A (100) slab of VMoGe4 (No. 11) (6.3 Å thick film) was studied in GGA-PBE, where its work function equals 4.5 eV.

A (100) slab of FePdSi2 (No. 4) (13.9 Å thick film) was studied in RPBE (remark: doubtful), where its work function equals 4.3 eV.

A (100) film of VO2 (about 9 Å thick, with Se for the outermost O) was studied in optB86b-vdW, where its work function equals 5.3 eV.

P at the Se position in a sheet of BiSbSeTe2 (site fraction 1/4) was studied in PW91, where its work function equals 5.2 eV.

A (010) slab of PtCu5 (No. 65) (16.1 Å thick film) was studied in r²SCAN, where its work function equals 4.5 eV.

Within LDA, a (100) slab of Ti2Mo2CN (No. 119) (8.4 Å thick film) is found to have a work function of 3.8 eV.

A (11-20) slab of GeSiC2 (No. 160) (7.9 Å thick film) was studied in GGA-PBE, where its work function equals 4.6 eV.

The (11-20) surface of WC-type MoN (P-6m2) (5.7 Å film) was studied in r²SCAN, where its work function equals 4.5 eV. As measured, MoN (phase not stated) has a work function of 5.33 eV (capacitor top electrode material).